Simulation summary

compound  space group  functional  result
ZrMn3Pt12  P4/mmm  r2SCAN meta-GGA  Drude plasma frequency 4.12 eV; vF,rms 3.79 ×10⁵ m/s; ρ0 × λ 12.5 ×10⁻¹⁶ Ω m²; minimum plasma energy ħω_p 3.51 eV; ωp,max 4.39 eV; product of resistivity and electron mean free path along the most favourable axis 11.2 ×10⁻¹⁶ Ω m²
Ag6AlSn  P4/mmm  r2SCAN meta-GGA  Drude plasma frequency 7.51 eV; vF,rms 11.3 ×10⁵ m/s; ρ0 × λ 10.2 ×10⁻¹⁶ Ω m²; minimum plasma energy ħω_p 7.35 eV; ωp,max 7.59 eV; product of resistivity and electron mean free path along the most favourable axis 10.1 ×10⁻¹⁶ Ω m²
Zr3TlS  Cmcm  r2SCAN meta-GGA  Drude plasma frequency 3.09 eV; vF,rms 3.50 ×10⁵ m/s; ρ0 × λ 18.9 ×10⁻¹⁶ Ω m²; minimum plasma energy ħω_p 2.36 eV; ωp,max 4.08 eV; product of resistivity and electron mean free path along the most favourable axis 11.7 ×10⁻¹⁶ Ω m²
BaMg6Si2  P4/mmm  r2SCAN meta-GGA  Drude plasma frequency 4.48 eV; vF,rms 7.98 ×10⁵ m/s; ρ0 × λ 20.5 ×10⁻¹⁶ Ω m²; minimum plasma energy ħω_p 4.14 eV; ωp,max 5.09 eV; product of resistivity and electron mean free path along the most favourable axis 17.0 ×10⁻¹⁶ Ω m²
MgRhIr2  Imm2  r2SCAN meta-GGA  Drude plasma frequency 5.59 eV; vF,rms 6.03 ×10⁵ m/s; ρ0 × λ 10.2 ×10⁻¹⁶ Ω m²; minimum plasma energy ħω_p 3.69 eV; ωp,max 7.19 eV; product of resistivity and electron mean free path along the most favourable axis 6.54 ×10⁻¹⁶ Ω m²
ReTcO6  Fm-3m  r2SCAN meta-GGA  Drude plasma frequency 5.54 eV; vF,rms 8.04 ×10⁵ m/s; ρ0 × λ 12.9 ×10⁻¹⁶ Ω m²
Ti5WAl4  P4/mmm  r2SCAN meta-GGA  Drude plasma frequency 2.41 eV; vF,rms 2.59 ×10⁵ m/s; ρ0 × λ 24.5 ×10⁻¹⁶ Ω m²; minimum plasma energy ħω_p 0.55 eV; ωp,max 2.92 eV; product of resistivity and electron mean free path along the most favourable axis 16.8 ×10⁻¹⁶ Ω m²
MgHf2Pd9  P4/mmm  r2SCAN meta-GGA  Drude plasma frequency 3.74 eV; vF,rms 4.37 ×10⁵ m/s; ρ0 × λ 18.3 ×10⁻¹⁶ Ω m²; minimum plasma energy ħω_p 2.41 eV; ωp,max 4.25 eV; product of resistivity and electron mean free path along the most favourable axis 15.0 ×10⁻¹⁶ Ω m²
Mn6Ga2C  P4/mmm  r2SCAN meta-GGA  Drude plasma frequency 3.42 eV; vF,rms 3.43 ×10⁵ m/s; ρ0 × λ 16.5 ×10⁻¹⁶ Ω m²; minimum plasma energy ħω_p 3.21 eV; ωp,max 3.52 eV; product of resistivity and electron mean free path along the most favourable axis 15.8 ×10⁻¹⁶ Ω m²
HgInBr  P4/nmm  r2SCAN+rVV10  Drude plasma frequency 2.94 eV; vF,rms 9.77 ×10⁵ m/s; ρ0 × λ 59.2 ×10⁻¹⁶ Ω m²; minimum plasma energy ħω_p 0.39 eV; ωp,max 3.59 eV; product of resistivity and electron mean free path along the most favourable axis 39.9 ×10⁻¹⁶ Ω m²
RhAu3Sn6  P21/c  r2SCAN meta-GGA  Drude plasma frequency 3.51 eV; vF,rms 5.41 ×10⁵ m/s; ρ0 × λ 23.3 ×10⁻¹⁶ Ω m²; minimum plasma energy ħω_p 3.41 eV; ωp,max 3.67 eV; product of resistivity and electron mean free path along the most favourable axis 21.7 ×10⁻¹⁶ Ω m²
Mn3Rh4Cu  Pmmm  r2SCAN meta-GGA  Drude plasma frequency 3.94 eV; vF,rms 2.78 ×10⁵ m/s; ρ0 × λ 10.6 ×10⁻¹⁶ Ω m²; minimum plasma energy ħω_p 1.43 eV; ωp,max 4.84 eV; product of resistivity and electron mean free path along the most favourable axis 7.08 ×10⁻¹⁶ Ω m²
Y5P4Te  Immm  r2SCAN meta-GGA  Drude plasma frequency 3.20 eV; vF,rms 7.17 ×10⁵ m/s; ρ0 × λ 35.6 ×10⁻¹⁶ Ω m²; minimum plasma energy ħω_p 2.51 eV; ωp,max 3.61 eV; product of resistivity and electron mean free path along the most favourable axis 28.8 ×10⁻¹⁶ Ω m²
CeMnNi4  F-43m  r2SCAN meta-GGA  Drude plasma frequency 1.92 eV; vF,rms 2.21 ×10⁵ m/s; ρ0 × λ 32.7 ×10⁻¹⁶ Ω m²; current spin polarisation P 17 %
Pt3In2Ge  Cmcm  r2SCAN meta-GGA  Drude plasma frequency 5.50 eV; vF,rms 8.31 ×10⁵ m/s; ρ0 × λ 14.5 ×10⁻¹⁶ Ω m²; minimum plasma energy ħω_p 4.65 eV; ωp,max 6.28 eV; product of resistivity and electron mean free path along the most favourable axis 11.0 ×10⁻¹⁶ Ω m²
Hf8C4N3  C2/m  r2SCAN meta-GGA  Drude plasma frequency 3.77 eV; vF,rms 5.80 ×10⁵ m/s; ρ0 × λ 21.8 ×10⁻¹⁶ Ω m²; minimum plasma energy ħω_p 3.58 eV; ωp,max 4.03 eV; product of resistivity and electron mean free path along the most favourable axis 19.5 ×10⁻¹⁶ Ω m²
Co2TiGa  Fm-3m  r2SCAN meta-GGA  Drude plasma frequency 3.79 eV; vF,rms 5.18 ×10⁵ m/s; ρ0 × λ 18.1 ×10⁻¹⁶ Ω m²
Ni2RhCu5  Pbam  r2SCAN meta-GGA  Drude plasma frequency 3.30 eV; vF,rms 2.62 ×10⁵ m/s; ρ0 × λ 13.4 ×10⁻¹⁶ Ω m²; minimum plasma energy ħω_p 2.96 eV; ωp,max 3.79 eV; product of resistivity and electron mean free path along the most favourable axis 11.0 ×10⁻¹⁶ Ω m²
AgMn3Cr8S16  R3m  r2SCAN meta-GGA  Drude plasma frequency 0.95 eV; vF,rms 1.56 ×10⁵ m/s; ρ0 × λ 89.4 ×10⁻¹⁶ Ω m²; minimum plasma energy ħω_p 0.70 eV; ωp,max 1.05 eV; product of resistivity and electron mean free path along the most favourable axis 74.2 ×10⁻¹⁶ Ω m²
Ti3TaN2  Cmcm  r2SCAN meta-GGA  Drude plasma frequency 4.07 eV; vF,rms 4.47 ×10⁵ m/s; ρ0 × λ 13.5 ×10⁻¹⁶ Ω m²; minimum plasma energy ħω_p 3.07 eV; ωp,max 5.44 eV; product of resistivity and electron mean free path along the most favourable axis 7.46 ×10⁻¹⁶ Ω m²
Tm5Pd2In4  Pbam  r2SCAN meta-GGA  Drude plasma frequency 3.03 eV; vF,rms 3.90 ×10⁵ m/s; ρ0 × λ 23.1 ×10⁻¹⁶ Ω m²; minimum plasma energy ħω_p 1.88 eV; ωp,max 4.28 eV; product of resistivity and electron mean free path along the most favourable axis 13.4 ×10⁻¹⁶ Ω m²
CaLaCu2  P63/mmc  r2SCAN meta-GGA  Drude plasma frequency 3.56 eV; vF,rms 3.65 ×10⁵ m/s; ρ0 × λ 15.3 ×10⁻¹⁶ Ω m²; minimum plasma energy ħω_p 3.38 eV; ωp,max 3.90 eV; product of resistivity and electron mean free path along the most favourable axis 14.2 ×10⁻¹⁶ Ω m²
AgTe2  Pa-3  r2SCAN+rVV10  Drude plasma frequency 3.43 eV; vF,rms 4.66 ×10⁵ m/s; ρ0 × λ 20.0 ×10⁻¹⁶ Ω m²
PtCu4Zn5  P4/mmm  r2SCAN meta-GGA  Drude plasma frequency 7.68 eV; vF,rms 11.2 ×10⁵ m/s; ρ0 × λ 9.81 ×10⁻¹⁶ Ω m²; minimum plasma energy ħω_p 7.33 eV; ωp,max 7.85 eV; product of resistivity and electron mean free path along the most favourable axis 9.14 ×10⁻¹⁶ Ω m²